Simulation summary

Calculations on rhombohedral Sn3Si5 (space group R3m, no. 160) with LAK (remark: doubtful: it includes the strain energy of another functional's geometry) yield an enthalpy of formation of 0.27 eV per atom.
With PET-OMat-S (machine-learned potential), we obtain for orthorhombic CuNiRhHf (space group Pmmm, no. 47) an enthalpy of formation of -0.56 eV per atom.
Calculations on rhombohedral Sn2HfS6 (space group R-3, no. 148) with vdW-DF3-opt2 yield an enthalpy of formation of -0.86 eV per atom.
Calculations on cubic PtAu7 (space group Fm-3m, no. 225) with r2SCAN yield an enthalpy of formation of 0.00 eV per atom.
Calculations on RhCuAs (space group F-43m) with PET-OMat-S (machine-learned potential) yield an enthalpy of formation of -0.09 eV per atom.
With mBEEF, we obtain for CuC4N3 (space group Ima2) (remark: doubtful: it includes the strain energy of another functional's geometry) an enthalpy of formation of 0.35 eV per atom.
Calculations on Ir4Sn3Pb5 (space group P-43m) with LDA yield an enthalpy of formation of 0.09 eV per atom.
Calculations on rhombohedral Zn2HgBeS4 (space group R3m, no. 160) with HSE06 yield an enthalpy of formation of -0.77 eV per atom.